Simulation summary

We ran r²SCAN on r²SCAN+rVV10 geometries on a surface N atom (bonded to 2 Si, and to Si of the adsorbate; 0.2 Å below the adsorbate-free surface's top heavy atom) beside reacted SiH4 (split into SiH3 (on N and Si) and H (on Si)) on bare (0001) β-Si3N4 (coverage 0.67 per nm²) (remark: the surface is metastable, as it has a lower form; other products may be lower) and found that its ground-state q_Bader(N) is -2.30 e and its Q_Bader of N (final state, incl. core-hole charge) is -1.72 e.